crystal  space group  method  result
LaSc₃Al₈  P3m1  r2SCAN  Al 3p electron count per atom (filled states) 2.3; occupied Al 3p band center relative to the Fermi level -3.27 eV
CsSi₃O₆(OH)  P2₁2₁2₁  r2SCAN  O 2p electron count per atom (filled states) 5.2; occupied O 2p band center relative to the valence band maximum -2.95 eV
ZrPd₈Zn₂  C2/m  r2SCAN  Zr 4d electron count per atom (filled states) 2.7; occupied Zr 4d band center relative to the Fermi level -3.28 eV; Pd 4d electron count per atom (filled states) 9.4; occupied Pd 4d band center relative to the Fermi level -2.90 eV; Zn 3d electron count per atom (filled states) 10; occupied Zn 3d band center relative to the Fermi level -7.22 eV
C₈H₈Br₂  P2₁/c  r²SCAN+rVV10  C 2p electron count per atom (filled states) 3.1; H 1s electron count per atom (filled states) 0.7; occupied H 1s band center relative to the valence band maximum -5.07 eV; Br 4p electron count per atom (filled states) 5.1; occupied Br 4p band center relative to the valence band maximum -2.25 eV
Mn₂CrGa  P4/mmm  r2SCAN  Mn 3d electron count per atom (filled states) 5.6; occupied Mn 3d band center relative to the Fermi level -3.25 eV; Cr 3d electron count per atom (filled states) 4.9; occupied Cr 3d band center relative to the Fermi level -2.61 eV; Ga 4s electron count per atom (filled states) 1.3; occupied Ga 4s band center relative to the Fermi level -7.21 eV
Ti₁₁Au₄Zn₉  Cmmm  r2SCAN  Ti 3d electron count per atom (filled states) 3.1; occupied Ti 3d band center relative to the Fermi level -1.60 eV; Au 5d electron count per atom (filled states) 9.6; occupied Au 5d band center relative to the Fermi level -5.49 eV; Zn 3d electron count per atom (filled states) 9.9; occupied Zn 3d band center relative to the Fermi level -7.36 eV
C₅H₁₁KO₈S  P2₁  r²SCAN+rVV10  O 2p electron count per atom (filled states) 4.8; occupied O 2p band center relative to the valence band maximum -3.29 eV; S 3p electron count per atom (filled states) 1.5; occupied S 3p band center relative to the valence band maximum -6.42 eV
Ti₂Ru₃Al  P4/mmm  r2SCAN  Ti 3d electron count per atom (filled states) 2.7; occupied Ti 3d band center relative to the Fermi level -2.29 eV; Ru 4d electron count per atom (filled states) 7.5; occupied Ru 4d band center relative to the Fermi level -2.38 eV; Al 3p electron count per atom (filled states) 2.1; occupied Al 3p band center relative to the Fermi level -3.50 eV
Rb₃Pm₂SmO₆  C2/m  r2SCAN  Rb 4p electron count per atom (filled states) 5.9; occupied Rb 4p band center relative to the valence band maximum -9.91 eV; Pm 5d electron count per atom (filled states) 1.3; occupied Pm 5d band center relative to the valence band maximum -1.46 eV; Sm 5d electron count per atom (filled states) 1.3; occupied Sm 5d band center relative to the valence band maximum -1.45 eV
Sn₅GeTe₇  C2/m  r²SCAN+rVV10  Te 5s electron count per atom (filled states) 1.8; occupied Te 5s band center relative to the Fermi level -11.28 eV; Te 5p electron count per atom (filled states) 4.2; occupied Te 5p band center relative to the Fermi level -2.79 eV
SrZn₃Al₂  Cmcm  r2SCAN  Zn 3d electron count per atom (filled states) 10; occupied Zn 3d band center relative to the Fermi level -8.00 eV; Al 3p electron count per atom (filled states) 3.2; occupied Al 3p band center relative to the Fermi level -3.60 eV
Sr₂CuAu₄Si₃  P4̄m2  r2SCAN  Cu 3d electron count per atom (filled states) 9.8; occupied Cu 3d band center relative to the Fermi level -2.54 eV; Au 5d electron count per atom (filled states) 9.6; occupied Au 5d band center relative to the Fermi level -5.41 eV; Si 3p electron count per atom (filled states) 3.4; occupied Si 3p band center relative to the Fermi level -3.30 eV
Pu(BH₄)₂  R3̄m  r2SCAN  H 1s electron count per atom (filled states) 0.9; occupied H 1s band center relative to the Fermi level -7.20 eV
LaRhTeO₆  P3̄1c  r2SCAN  La 5d electron count per atom (filled states) 1.0; occupied La 5d band center relative to the valence band maximum -4.24 eV; La 4f electron count per atom (filled states) 0.2; occupied La 4f band center relative to the valence band maximum -2.99 eV; Rh 4d electron count per atom (filled states) 7.3; occupied Rh 4d band center relative to the valence band maximum -1.98 eV
C₄H₄Br₂CuN₈O₆  P2₁/c  r²SCAN+rVV10  Cu 3d electron count per atom (filled states) 9.2; occupied Cu 3d band center relative to the valence band maximum -2.19 eV; C 2p electron count per atom (filled states) 2.4; occupied C 2p band center relative to the valence band maximum -6.19 eV; O 2p electron count per atom (filled states) 4.7; occupied O 2p band center relative to the valence band maximum -3.15 eV
Ca₈H₂As₄O  I4/mmm  r2SCAN  O 2p electron count per atom (filled states) 5.4; occupied O 2p band center relative to the valence band maximum -3.87 eV